CH3NHCH(ads) on CoSi2(110) with Co/Si termination
functional: optB88-vdW//rev-vdW-DF2
remark: the same calculation in rev-vdW-DF2 missed its lab check
formation energy taking CH4(g), NH3(g) and H2(g) as reference states: 1.43 eV

dmap adsorbed on Ni-terminated δ-Ni2Si(100) (axes b < a < c) precovered with 15.3 Si per nm², 1.05 nm² cell, dmap: 1-dimethylamino-2-propoxide
functional: r2SCAN+rVV10//rev-vdW-DF2
remark: the same calculation in rev-vdW-DF2 missed its lab check on clean surfaces
E_f (vs. CH4(g), H2O(g), NH3(g), H2(g)): 3.03 eV
adsorption energy difference from the bare surface (positive if weaker): 0.14 eV

near-interface O interstitial in the o-HfO2(100)/a-SiO2 stack, 0.1 Å into the orthorhombic HfO2 from interface 1, bonded to 4 Hf at charge +1, bonded to 3 Hf at charge -2, Fermi level at the VBM of orthorhombic HfO2, against O2 molecules
functional: r²SCAN
remark: one site in one model; its depth differs with its charge; not checked against measurements
E_f (q = -1): 3.32 eV
E_f (q = -2): 4.53 eV

Rh(C2H4)2Cp adsorbed on Rh(211) precovered with 7.3 CO per nm², surface cell area 1.78 nm²
functional: r2SCAN+rVV10//rev-vdW-DF2
remark: the same calculation in rev-vdW-DF2 missed its lab check on clean surfaces; the slab's lower magnetic state isn't used
formation energy (against Rh(C2H4)2Cp(g)): -2.22 eV
adsorption energy difference from the bare surface (positive if weaker): 1.28 eV

CH3CH2O on the (110) surface of molybdenum precovered with 5.3 iodine atoms per nm², surface cell area 1.12 nm²
functional: RPBE//rev-vdW-DF2
remark: the same calculation in rev-vdW-DF2 missed its lab check on clean surfaces; the layer rearranges into a higher form than its reference, and a lower one may exist
formation energy taking CH4(g), H2O(g) and H2(g) as reference states: 1.98 eV
adsorption energy difference from the bare surface (positive if weaker): 1.01 eV

W_Ga near the a-Al2O3/a-InGaZnO4 interface, 0.6 Å into the amorphous InGaZnO4 from interface 2, at a site bonded to 5 O, Fermi level at the VBM of amorphous InGaZnO4, against bcc W and α-Ga
functional: r²SCAN
remark: one site in one model; not checked against measurements
E_f (q = +1): -1.00 eV

SiH2Cl adsorbate on Si-terminated NiSi2(111) bearing 15.6 Ni atoms nm⁻², surface cell area 1.15 nm²
functional: r2SCAN+rVV10//rev-vdW-DF2
remark: the same calculation in rev-vdW-DF2 missed its lab check on clean surfaces
formation energy taking SiH4(g), HCl(g) and H2(g) as reference states: -3.09 eV
adsorption energy difference from the bare surface (positive if weaker): -1.45 eV

O vacancy near the amorphous-Al2O3/bixbyite-In2O3(001) interface, 5.1 Å into the amorphous Al2O3 from interface 2, at a site bonded to 3 Al, Fermi level at the VBM of bixbyite In2O3, against O2 molecules
functional: HISS
remark: one site in one model; not checked against measurements
E_f (q = +1): 2.84 eV
E_f (q = 0): 7.28 eV

C vacancy near the SiO2 interface on both polar faces of 4H-SiC (model 3), 3.8 Å into the 4H-SiC from interface 1, the Si face, (0001), of 4H-SiC against SiO2, at a site bonded to 4 Si, Fermi level at the VBM of 4H-SiC, against graphite
functional: HSE06
remark: one site in one model; not checked against measurements
E_f (q = +2): 1.80 eV
E_f (q = +1): 3.06 eV
E_f (q = 0): 4.47 eV
E_f (q = -1): 7.16 eV
E_f (q = -2): 9.89 eV

interstitial H near the HfO2/In-terminated InP(001) interface, 4.3 Å into the amorphous HfO2 from interface 1, the upper cation-terminated (001) face of InP against HfO2, bonded to 1 O at charge +1, bonded to 3 Hf at charge -1, Fermi level at the VBM of InP, against H2 molecules
functional: HISS
remark: one site in one model; its depth differs with its charge; not checked against measurements
E_f (q = -1): 2.64 eV

Al(iPr-amd)Cl adsorbed on Al-terminated NiAl(100), iPr-amd: N,N'-diisopropylacetamidinate
functional: r2SCAN+rVV10//rev-vdW-DF2
remark: the same calculation in rev-vdW-DF2 missed its lab check
E_f [Al(s)/CH4(g)/NH3(g)/HCl(g)/H2(g) references]: 2.65 eV

Zr(CH3)Cp adsorbed on Al-terminated D023-ZrAl3(110)
functional: r2SCAN+rVV10//rev-vdW-DF2
remark: the same calculation in rev-vdW-DF2 missed its lab check
ΔEf (vs. Zr(s), CH4(g), H2(g)): 4.26 eV

N_O near the a-Al2O3/a-InGa3Zn2O8 interface, 0.7 Å into the amorphous Al2O3 from interface 1, at a site bonded to 3 Al, Fermi level at the VBM of amorphous InGa3Zn2O8, against N2 molecules and O2 molecules
functional: HSE06
remark: one site in one model; includes a wider rearrangement of the stack; not converged with the cell's size; not checked against measurements
E_f (q = +1): 3.23 eV

RhCl on Al/Rh-terminated RhAl(110) with 4.0 preadsorbed Cl atoms/nm², surface cell area 1.01 nm²
functional: RPBE//rev-vdW-DF2
remark: the same calculation in rev-vdW-DF2 missed its lab check on clean surfaces
ΔEf (vs. Rh(s), HCl(g), H2(g)): 0.22 eV
adsorption energy difference from the bare surface (positive if weaker): 0.19 eV

single H atom on NiSi(111) (Ni/Si termination) with 2.6 preadsorbed PF3 per nm², surface cell area 1.16 nm²
functional: RPBE//rev-vdW-DF2
remark: the same calculation in rev-vdW-DF2 missed its lab check on clean surfaces
E_f [reference species: H2(g)]: -0.65 eV
adsorption energy difference from the bare surface (positive if weaker): -0.12 eV

W(CH3) adsorbed on the silicon-terminated (112) face of tetragonal WSi2 already carrying 14.5 silicon adatoms per square nanometer, surface cell area 1.24 nm²
functional: optB88-vdW//rev-vdW-DF2
remark: the same calculation in rev-vdW-DF2 missed its lab check on clean surfaces; the surface itself rearranges; the search may have missed a lower arrangement of the layer
ΔEf (vs. W(s), CH4(g), H2(g)): 0.96 eV
adsorption energy difference from the bare surface (positive if weaker): 0.01 eV